Simulation summary

Rb2SeBr4 in I4/mmm, +2% biaxial strain in the (110) plane, other dimensions held
functional: GW (G0W0 from PBE)
calculated energy gap: 3.89 eV

Cs3RbN6Br2 in P4
functional: DFT (r2SCAN)
calculated energy gap: 4.61 eV

In6P5As in C222
functional: HISS
calculated energy gap: 1.54 eV

LaLuV2O8 in I-4m2, -0.5% biaxial strain in the (001) plane
functional: DFT (r2SCAN)
calculated energy gap: 3.33 eV

Y-Ti-Ru-Ag compound YTiRuAg in P4mm, on the lattice of YScRuAg
functional: vdW-DF2
calculated energy gap: 0.00 eV

indium gallium aluminum phosphide (InGa$_{4}$AlP$_{6}$) in P3m1
functional: SCAN
calculated energy gap: 1.31 eV

hexagonal Mn$_{3}$Ge in P6$_{3}$/mmc, -2.25% uniaxial strain along [0001], other dimensions held
functional: BLYP
calculated energy gap: 0.00 eV
measured: unstrained Mn3Ge (phase not stated): band gap = 0 eV (a metal, no gap)

SiGe$_{9}$ in I-4m2
functional: hybrid DFT (HSE06)
calculated energy gap: 0.89 eV